Simulation summary

| Compound | Symmetry | Case | Method | Remark | Result |
|---|---|---|---|---|---|
| TiTaNb2Co12 | R3m, rhombohedral | - | WC | - | N(E) within ~0.4 eV of EF 1.174 states/eV per atom |
| Sn4PtSe10 | P-3m1, trigonal | - | rVV10 | - | N(E) within ~0.4 eV of EF 0.198 states/eV per atom |
| ZrNb2C3 | Immm, orthorhombic | - | DFT (r2SCAN) | - | N(E) within ~0.4 eV of EF 0.304 states/eV per atom |
| Mg5In6Ga | Immm, orthorhombic | substitutional Cd impurity at the Mg site (site 3 of 3), with 6.67% cadmium | DFT (PBEsol) | - | N(E) within ~0.4 eV of EF 0.397 states/eV per atom |
| Sc3Bi2Se | C2/m, monoclinic | neutral Bi vacancy (site 3 of 3), 36 atoms/cell | hybrid DFT (HSE06) | - | N(E) within ~0.4 eV of EF 0.384 states/eV per atom |
| LaRh4Hg | F-43m, cubic | - | revTPSS | - | N(E) within ~0.4 eV of EF 1.245 states/eV per atom |
| V2Fe3Pt3 | Pmmm | neutral Fe vacancy (site 3 of 3), 32-atom cell | DFT (r2SCAN) | doubtful | N(E) within ~0.4 eV of EF 0.655 states/eV per atom; spin polarisation near the Fermi level -73.06 %; total magnetization of the cell 12.76 Bohr magnetons; max. atomic spin moment ms 3.086 Bohr magnetons |
| BaZrP2 | R-3m | neutral Ba vacancy, 28-atom cell | rev-vdW-DF2 | - | N(E) within ~0.4 eV of EF 0.368 states/eV per atom |
| TaMoN | P4/nmm, tetragonal | - | DFT (PBEsol) | - | N(E) within ~0.4 eV of EF 0.282 states/eV per atom |
| Ta7Mo | Cmmm, orthorhombic | substitutional Hf impurity at the Ta site (next to 8 Ta), with 3.57% hafnium | mBEEF | - | N(E) within ~0.4 eV of EF 1.216 states/eV per atom |
| WGe2 | Pnma, orthorhombic | - | DFT (r2SCAN) | - | N(E) within ~0.4 eV of EF 0.123 states/eV per atom |
| CaMgY2O8 | Cm, monoclinic | - | DFT (PBEsol) | doubtful: the average over energy may be far from the value at the Fermi level itself, and can even change the other way | N(E) within ~0.4 eV of EF 0.743 states/eV per atom |
| TiSnSSe3 | - | neutral S vacancy (3-fold site) in a sheet, 36 atoms/cell | hybrid DFT (HSE06) | doubtful | N(E) within ~0.4 eV of EF 0.116 states/eV per atom |
| LaCuO3 | R-3c | Al substituting for Cu, 1 in 8 | hybrid DFT (HSE06) | - | N(E) within ~0.4 eV of EF 0.208 states/eV per atom |
| IrRh2Ni5 | I4/mmm | neutral Rh-on-Ir antisite, 32-atom cell | DFT (PBEsol) | - | N(E) within ~0.4 eV of EF 1.658 states/eV per atom; spin polarisation near the Fermi level -18.62 %; total magnetization of the cell 12.52 Bohr magnetons; max. atomic spin moment ms 0.751 Bohr magnetons |
| La5Pd2Au | I4/mcm, tetragonal | neutral Au vacancy, 32 atoms/cell | DFT (PBEsol) | - | N(E) within ~0.4 eV of EF 1.158 states/eV per atom |
| Sr3Zn11 | Immm | Ta substituting for Sr (17-fold site), 16.7% Ta | MS-PBEl | - | N(E) within ~0.4 eV of EF 0.376 states/eV per atom |
| TaVCr2W2Mo2 | P-4m2, tetragonal | - | r2SCAN+rVV10 | - | N(E) within ~0.4 eV of EF 0.519 states/eV per atom |
| SrCa8Mg4 | C2/m | - | DFT-LDA | - | N(E) within ~0.4 eV of EF 1.049 states/eV per atom |
| BaLaTi2O5 | P4/mmm, tetragonal | - | DFT (r2SCAN) | - | N(E) within ~0.4 eV of EF 0.357 states/eV per atom |
| BaLaO | P4/nmm, tetragonal | substitutional C impurity at the O site, site fraction 1/8 | DFT (PBEsol) | doubtful: it relaxed to a cell whose proportions differ from the given one's by over 8% | N(E) within ~0.4 eV of EF 1.127 states/eV per atom |
| Ti2FeCoSb2 | I-42d, tetragonal | neutral antisite Fe on the Co sublattice, 24 atoms/cell | vdW-DF2 | - | N(E) within ~0.4 eV of EF 0.765 states/eV per atom; spin polarisation near the Fermi level -48.78 %; total magnetization of the cell 4.844 Bohr magnetons; max. atomic spin moment ms 1.445 Bohr magnetons |
| AlB2-type TaB2 | P6/mmm | - | WC | - | N(E) within ~0.4 eV of EF 0.322 states/eV per atom |
| VTaO4 | I-4m2, tetragonal | - | TM | - | N(E) within ~0.4 eV of EF 0.381 states/eV per atom; spin polarisation near the Fermi level 92.46 %; max. atomic spin moment ms 1.820 Bohr magnetons |